Crystal	Space group	Functional	Remark	Calculated Eg [eV]
tetragonal SnSc2S2Te2	I-4m2, no. 119	PW91	doubtful: the gap is so narrow that the bands may be crossed or inverted	0.07